First-principles data

Formula	Symmetry	System	Method	Result
Co2NiGe6	P-3m1, trigonal	at a pressure of 12 GPa	LDA	change in volume -6.693 %
ZrWN2	P-6, hexagonal	-	PBE	density of states within about 0.4 eV of the Fermi level 0.166 states/eV per atom
K2TaBiO6	P4/mmm, tetragonal	with the lattice vectors of K2TaNbO6	SCAN	density of states within about 0.2 eV of the Fermi level 0.072 states/eV per atom
TiSiC2	P3m1, trigonal	with the lattice vectors of HfSiC2	PBEsol	calculated band gap 0.96 eV
RbLaS2	R-3m	-1.6% uniaxial strain along [0001]	MACE-MPA-0+D3(BJ) (machine-learned potential)	energy relative to the unstrained cell 1.213 meV/atom; uniaxial stress, positive in tension -0.799 GPa
NiCo5Pd2	P3m1, trigonal	(0001) plane strained biaxially by +3%	MACE-MPA-0 (machine-learned potential)	energy relative to the unstrained cell 23.04 meV/atom; mean in-plane stress, positive in tension 9.285 GPa
LiVP2O7	P21	-	r²SCAN	magnetic moment 0.18 μB/atom
NiAs-type TiAs	P6_3/mmc, hexagonal	(0001) plane strained biaxially by +0.8%	PET-MAD-S 1.6 (machine-learned potential)	energy relative to the unstrained cell 1.479 meV/atom; mean in-plane stress, positive in tension 1.681 GPa
ZrPbGeSiO8	P2	-	PBEsol	hole mass (harmonic mean over directions) 1.296 m_e
Cd7MgSe8	P3m1, trigonal	-	HSE06@PBE	calculated band gap 1.51 eV
Al3PAs2	P3m1	+1.5% biaxial strain in the (0001) plane	PBEsol	lattice constant a 4.026 Å; lattice constant c 9.641 Å; density 3.212 g/cm³; mean distance to the nearest neighbour 2.426 Å; shortest distance from P to its first shell of neighbours 2.373 Å; longest distance from P to its first shell of neighbours 2.431 Å
W3MoS7Se	P3m1	+2% biaxial strain in the (0001) plane, other dimensions held	PBE+D3(BJ)	mean distance to the nearest neighbour 2.431 Å; shortest distance from W to its first shell of neighbours 2.417 Å; longest distance from W to its first shell of neighbours 2.533 Å